We ran r2SCAN on C at the (21-31) twin boundary in hcp Ru (one solute atom per 0.93 nm²) (remark: not checked against measurements; the host has moments that may be an artifact) and found that its free-surface segregation energy from an interstitial site in bulk Ru (negative if bound) (solute at its most stable site on either fracture surface) is -2.00 eV.